First-principles data

| Crystal | Symmetry | Theory | Linear-response magnon bandwidth W [meV] | Curie-Weiss temperature from linear response [K] | Magnon velocity vm calculated by the linear-response method [km/s] |
|---|---|---|---|---|---|
| Ba3Re2O7 | I4/mmm | r2SCAN linear response | 309 | -1055 | 122.0 |